Computed values

crystal  space group  functional  result
intermetallic SrZn2Bi2  #139  r2SCAN+rVV10  per-atom electron population of the occupied Zn(3d) states 10; occupied Zn 3d band center relative to the Fermi level -7.67 eV; per-atom electron population of the occupied Bi(6s) states 1.9; occupied Bi 6s band center relative to the Fermi level -11.20 eV; per-atom electron population of the occupied Bi(6p) states 4.1; occupied Bi 6p band center relative to the Fermi level -2.94 eV
intermetallic BaRhIrGa2  #119  r2SCAN  per-atom electron population of the occupied Ba(5p) states 5.9; occupied Ba 5p band center relative to the Fermi level -13.33 eV; per-atom electron population of the occupied Rh(4d) states 8.5; occupied Rh 4d band center relative to the Fermi level -2.31 eV; per-atom electron population of the occupied Ir(5d) states 8.2; occupied Ir 5d band center relative to the Fermi level -2.52 eV
Al2AgIr2CoTi2  #115  r2SCAN  per-atom electron population of the occupied Ti(3d) states 2.9; occupied Ti 3d band center relative to the Fermi level -2.63 eV; per-atom electron population of the occupied Co(3d) states 7.8; occupied Co 3d band center relative to the Fermi level -2.51 eV; per-atom electron population of the occupied Ir(5d) states 8.1; occupied Ir 5d band center relative to the Fermi level -3.44 eV
lanthanum iridium gallium antimonide (La2Ir4Ga3Sb)  #115  r2SCAN  per-atom electron population of the occupied La(5d) states 2.0; occupied La 5d band center relative to the Fermi level -2.88 eV; per-atom electron population of the occupied La(4f) states 0.2; occupied La 4f band center relative to the Fermi level -1.84 eV; per-atom electron population of the occupied Ir(5d) states 8.1; occupied Ir 5d band center relative to the Fermi level -2.61 eV
copper plutonium zirconium sulfide (CuPuZrS4)  #74  r2SCAN  per-atom electron population of the occupied S(3p) states 4.6; occupied S 3p band center relative to the Fermi level -3.63 eV
calcium niobium platinum silicide (Ca2NbPt3Si4)  #115  r2SCAN  per-atom electron population of the occupied Nb(4d) states 4.5; occupied Nb 4d band center relative to the Fermi level -2.24 eV; per-atom electron population of the occupied Pt(5d) states 9.0; occupied Pt 5d band center relative to the Fermi level -4.32 eV; per-atom electron population of the occupied Si(3p) states 3.1; occupied Si 3p band center relative to the Fermi level -3.61 eV
TiGeVO6  #102  r2SCAN+U  per-atom electron population of the occupied V(3d) states 2.9; occupied V 3d band centre relative to the VBM -2.99 eV; per-atom electron population of the occupied O(2p) states 4.9; occupied O 2p band centre relative to the VBM -3.29 eV
RhK2H2F8  #14  r2SCAN  per-atom electron population of the occupied F(2p) states 5.6; occupied F 2p band centre relative to the VBM -3.61 eV
thallium lead plutonium bromide (TlPbPuBr6)  #163  r2SCAN+U  per-atom electron population of the occupied Pu(6d) states 1.8; per-atom electron population of the occupied Pu(5f) states 5.2; occupied Pu 5f band centre relative to the VBM -0.61 eV; per-atom electron population of the occupied Br(4p) states 5.3; occupied Br 4p band centre relative to the VBM -2.02 eV
Bi3Ba8PBr4  #166  r2SCAN+rVV10  per-atom electron population of the occupied P(3p) states 5.0; occupied P 3p band centre relative to the VBM -0.83 eV; per-atom electron population of the occupied Br(4p) states 5.8; occupied Br 4p band centre relative to the VBM -4.56 eV
thallous chloroplatinate (Tl2PtCl6)  #225  r2SCAN+rVV10  per-atom electron population of the occupied Tl(6s) states 2.0; occupied Tl 6s band centre relative to the VBM -2.65 eV; per-atom electron population of the occupied Tl(6p) states 0.7; per-atom electron population of the occupied Pt(5d) states 8.0; occupied Pt 5d band centre relative to the VBM -3.61 eV; per-atom electron population of the occupied Cl(3p) states 5.3
Sm2K3SbTe6  #12  r2SCAN+rVV10  per-atom electron population of the occupied K(3p) states 6.0; occupied K 3p band centre relative to the VBM -13.66 eV; per-atom electron population of the occupied Sm(5d) states 1.9; per-atom electron population of the occupied Sb(5s) states 1.9; occupied Sb 5s band centre relative to the VBM -8.19 eV; per-atom electron population of the occupied Sb(5p) states 2.5
cesium tungsten fluoride (Cs3WF6)  #128  r2SCAN+U  per-atom electron population of the occupied Cs(5p) states 6.0; occupied Cs 5p band centre relative to the VBM -8.51 eV; per-atom electron population of the occupied W(5d) states 3.8; occupied W 5d band centre relative to the VBM -2.41 eV; per-atom electron population of the occupied F(2p) states 5.7; occupied F 2p band centre relative to the VBM -4.80 eV
AgK2P4O12  #9  r2SCAN  per-atom electron population of the occupied O(2p) states 5.0; occupied O 2p band centre relative to the VBM -3.45 eV
C7H7ClCuNO  P21/c  r2SCAN+rVV10  per-atom electron population of the occupied N(2p) states 3.2; occupied N 2p band centre relative to the VBM -5.93 eV; per-atom electron population of the occupied H(1s) states 0.6; occupied H 1s band centre relative to the VBM -6.90 eV; per-atom electron population of the occupied Cu(3d) states 9.8; occupied Cu 3d band centre relative to the VBM -0.94 eV
La8SiSb5  #82  r2SCAN+rVV10  per-atom electron population of the occupied La(5d) states 2.2; occupied La 5d band center relative to the Fermi level -2.05 eV; per-atom electron population of the occupied La(4f) states 0.1; occupied La 4f band center relative to the Fermi level -1.67 eV; per-atom electron population of the occupied Si(3p) states 3.0; occupied Si 3p band center relative to the Fermi level -1.58 eV
Sc4SbPTe2  P2/m  r2SCAN  per-atom electron population of the occupied Sc(3d) states 1.9; occupied Sc 3d band center relative to the Fermi level -2.77 eV; per-atom electron population of the occupied Sb(5s) states 1.6; occupied Sb 5s band center relative to the Fermi level -9.99 eV; per-atom electron population of the occupied Sb(5p) states 4.0; occupied Sb 5p band center relative to the Fermi level -3.05 eV
GaBaAsO  #186  r2SCAN  per-atom electron population of the occupied As(4s) states 1.6; occupied As 4s band centre relative to the VBM -9.90 eV; per-atom electron population of the occupied As(4p) states 4.0; occupied As 4p band centre relative to the VBM -1.67 eV; per-atom electron population of the occupied O(2p) states 5.1; occupied O 2p band centre relative to the VBM -2.84 eV
gadolinium yttrium aluminum oxide (Gd3YAl4O12)  #6  r2SCAN  per-atom electron population of the occupied Al(3p) states 0.7; occupied Al 3p band centre relative to the VBM -3.73 eV; per-atom electron population of the occupied O(2p) states 5.0; occupied O 2p band centre relative to the VBM -2.09 eV
intermetallic La3AgAu  #63  r2SCAN  per-atom electron population of the occupied La(5d) states 2.2; occupied La 5d band center relative to the Fermi level -1.56 eV; per-atom electron population of the occupied La(4f) states 0.1; occupied La 4f band center relative to the Fermi level -1.42 eV; per-atom electron population of the occupied Ag(4d) states 9.7; occupied Ag 4d band center relative to the Fermi level -5.17 eV
intermetallic Ni2RhZn4  #139  r2SCAN  per-atom electron population of the occupied Ni(3d) states 9.1; occupied Ni 3d band center relative to the Fermi level -1.72 eV; per-atom electron population of the occupied Rh(4d) states 8.8; occupied Rh 4d band center relative to the Fermi level -2.79 eV; per-atom electron population of the occupied Zn(3d) states 10; occupied Zn 3d band center relative to the Fermi level -7.33 eV
C6H16GaNO  #4  r2SCAN+rVV10  per-atom electron population of the occupied N(2p) states 3.6; occupied N 2p band centre relative to the VBM -4.97 eV; per-atom electron population of the occupied H(1s) states 0.7; occupied H 1s band centre relative to the VBM -5.26 eV; per-atom electron population of the occupied Ga(4s) states 0.8; occupied Ga 4s band centre relative to the VBM -5.40 eV
Pd5GeSi  P4/mmm  r2SCAN  per-atom electron population of the occupied Si(3p) states 2.8; occupied Si 3p band center relative to the Fermi level -4.23 eV
Rb4IO6  #167  r2SCAN  per-atom electron population of the occupied Rb(4p) states 6.0; occupied Rb 4p band center relative to the Fermi level -9.61 eV; per-atom electron population of the occupied I(5p) states 1.4; occupied I 5p band center relative to the Fermi level -5.49 eV; per-atom electron population of the occupied O(2p) states 5.0; occupied O 2p band center relative to the Fermi level -1.89 eV
nickel selenide (Ni5Se8)  #216  r2SCAN  per-atom electron population of the occupied Ni(3d) states 8.6; occupied Ni 3d band center relative to the Fermi level -2.71 eV; per-atom electron population of the occupied Se(4p) states 4.4; occupied Se 4p band center relative to the Fermi level -3.90 eV
NbSb  Cmcm  r2SCAN  per-atom electron population of the occupied Nb(4d) states 4.5; occupied Nb 4d band center relative to the Fermi level -2.57 eV; per-atom electron population of the occupied Sb(5s) states 1.5; occupied Sb 5s band center relative to the Fermi level -10.44 eV; per-atom electron population of the occupied Sb(5p) states 3.3; occupied Sb 5p band center relative to the Fermi level -4.09 eV
intermetallic Fe2PdAl3  #123  r2SCAN  per-atom electron population of the occupied Fe(3d) states 7.0; occupied Fe 3d band center relative to the Fermi level -2.10 eV; per-atom electron population of the occupied Pd(4d) states 9.4; occupied Pd 4d band center relative to the Fermi level -4.18 eV; per-atom electron population of the occupied Al(3p) states 2.3; occupied Al 3p band center relative to the Fermi level -4.17 eV
C14H10N2NiO4S4  #2  r2SCAN+rVV10  per-atom electron population of the occupied C(2p) states 2.4; occupied C 2p band centre relative to the VBM -6.31 eV; per-atom electron population of the occupied O(2p) states 4.6; occupied O 2p band centre relative to the VBM -4.58 eV; per-atom electron population of the occupied S(3p) states 4.3; occupied S 3p band centre relative to the VBM -2.98 eV
cesium lithium silver selenide (Cs2LiAgSe2)  #72  r2SCAN+rVV10  per-atom electron population of the occupied Cs(5p) states 5.9; occupied Cs 5p band centre relative to the VBM -8.89 eV; per-atom electron population of the occupied Ag(4d) states 9.9; occupied Ag 4d band centre relative to the VBM -3.20 eV; per-atom electron population of the occupied Se(4p) states 5.3; occupied Se 4p band centre relative to the VBM -1.53 eV
BaCuCmTe3  #63  r2SCAN+rVV10  per-atom electron population of the occupied Ba(5p) states 6.0; occupied Ba 5p band centre relative to the VBM -13.63 eV; per-atom electron population of the occupied Cu(3d) states 9.8; occupied Cu 3d band centre relative to the VBM -2.11 eV; per-atom curium 6d orbital population (occupied states) 2.1; per-atom curium 5f orbital population (occupied states) 7.2
C17H13NO3  #2  r2SCAN+rVV10  per-atom electron population of the occupied C(2p) states 2.7; occupied C 2p band centre relative to the VBM -5.17 eV; per-atom electron population of the occupied H(1s) states 0.7; occupied H 1s band centre relative to the VBM -5.82 eV; per-atom electron population of the occupied O(2p) states 4.3; occupied O 2p band centre relative to the VBM -4.76 eV
barium lanthanum manganese hydride (BaLaMnH6)  #216  r2SCAN  per-atom electron population of the occupied Mn(3d) states 6.2; occupied Mn 3d band centre relative to the VBM -0.78 eV; per-atom electron population of the occupied H(1s) states 1.3; occupied H 1s band centre relative to the VBM -4.09 eV